Simulation summary

We ran HSE06, with the vacuum from r2SCAN+rVV10 on a (001)-oriented tetragonal TlAl$_3$P$_2$Se$_2$ surface in I$\bar{4}$m2 and found that its HSE06-calculated ionization energy (IE) is 4.30 eV and its EA (HSE06, most stable surface) is 2.11 eV.